| Compound | Space group | System | Theory | Remark | Result | observed |
|---|---|---|---|---|---|---|
| Mg2TlY3 | P-3m1 | - | HSE | - | formation energy -0.30 eV per atom | - |
| LuNbO6Sr2 | C2/m | in the unit cell of Sr2LaNbO6 | GGA-PBEsol | - | mean electron effective mass 0.79 electron masses | - |
| BiSeTeTl | P-6m2 | - | BEEF-vdW | - | mean electron effective mass 0.13 electron masses | - |
| AlB2-type TaB2 | P6/mmm | +3% biaxial strain in the (10-10) plane | LDA | - | density of states within about 0.2 eV of the Fermi level 0.361 states/eV per atom; mean Fermi velocity 8.236 10⁵ m/s | - |
| InPd2Ta | P4/mmm | - | r²SCAN | doubtful: the cell is unstable against strain in DFT | elastic constant C11 146.2 GPa; elastic constant C12 162.4 GPa; elastic constant C13 131.8 GPa; elastic constant C33 175.3 GPa; elastic constant C44 41.72 GPa | - |
| C5Si2TaTi2 | P3m1 | - | revTPSS | doubtful: it includes the strain energy of another functional's geometry | formation energy -0.07 eV per atom | - |
| MgRhRuZr | P-42m | - | PET-MAD-S 1.6 (machine-learned potential) | - | shear modulus (Hill average) 76.29 GPa; Young's modulus (Hill average) 194.3 GPa; highest zone-centre vibration of the computed cell 321.2 cm⁻¹; energy relative to the F-43m order 24.22 meV/atom; Poisson's ratio (Hill average) 0.274; longitudinal speed of sound in a polycrystal 5.436 km/s | - |
| TaPt2Pd | Pmmn | - | SevenNet-l3i5 (machine-learned potential) | without LO-TO splitting | highest zone-center phonon frequency 184 cm⁻¹ | - |
| MgCd4O5 | I4/m | +2% uniaxial strain along [100] | HSE | - | theoretical smallest direct gap 2.479 eV; energy relative to the unstrained cell 1.966 meV/atom; uniaxial stress, positive in tension 2.574 GPa | - |
| PdSi2Zr2 | Immm | ε_[010] = +1%, uniaxial | optB88-vdW | - | density of states within about 0.2 eV of the Fermi level 0.676 states/eV per atom | - |
| SrAt2 | P-3m1 | on the lattice of CaAt2 | DD-RSH-CAM | - | theoretical smallest direct gap 4.717 eV | - |
| rutile SnO2 | P42/mnm | +3% biaxial strain in the (100) plane | r²SCAN | - | theoretical smallest direct gap 1.431 eV | unstrained SnO2 (P42/mnm): band gap 3.5 eV (approximate) |